First-principles data

mBEEF predicts that a neutral P vacancy (site 2 of 3) in In5Ga2P3Sb4 [Cm] (42-atom cell, from the pure elements) (remark: doubtful: it includes the strain energy of another functional's geometry) has a ΔE<sub>f</sub> of 2.14 eV.
hybrid DFT (HSE06) gives a neutral V<sub>Te</sub> center (site 1 of 2) in La<sub>6</sub>Bi<sub>2</sub>AsTe<sub>3</sub> [P-1] (36-atom cell, μ<sub>i</sub> = μ<sub>i</sub>(pure element)) (remark: doubtful: it includes the strain energy of another functional's geometry) a ΔE<sub>f</sub> of 4.37 eV.
DFT (r2SCAN) predicts that a neutral S<sub>i</sub> center in Zn<sub>6</sub>S<sub>5</sub>Se [P1] (36-atom cell, μ<sub>i</sub> = μ<sub>i</sub>(pure element)) has a ΔE<sub>f</sub> of 2.29 eV.
hybrid DFT (HSE06) gives a neutral Sn-on-Rh antisite (site 2 of 3) in Sr2Rh4Sn3Bi [P-4m2] (30-atom cell, from the pure elements) (remark: doubtful: it includes the strain energy of another functional's geometry) a ΔE<sub>f</sub> of 1.71 eV.
PET-MAD-S 1.6 (machine-learned potential) predicts that a neutral V<sub>Ge</sub> center in SrRhGeSi<sub>2</sub> [I4mm] (25-atom cell, μ<sub>i</sub> = μ<sub>i</sub>(pure element)) has a ΔE<sub>f</sub> of 1.70 eV.
DFT (r2SCAN) gives a neutral Hf<sub>Zr</sub> center in ordered CaHf<sub>0.5</sub>Zr<sub>0.5</sub>Sb<sub>2</sub> [P2/m] (32-atom cell, μ<sub>i</sub> = μ<sub>i</sub>(pure element)) a ΔE<sub>f</sub> of 0.35 eV.
SCAN gives a neutral Ga-on-In antisite (site 5 of 5) in In5Ga2As7 [P1] (28-atom cell, from the pure elements) (remark: doubtful: it includes the strain energy of another functional's geometry) a ΔE<sub>f</sub> of -0.01 eV.
DFT (LDA) gives a neutral Se-on-Ag antisite in CsAgAu2Se2 [C2/m] (36-atom cell, from the pure elements) (remark: doubtful: it includes the strain energy of another functional's geometry) a ΔE<sub>f</sub> of 0.83 eV.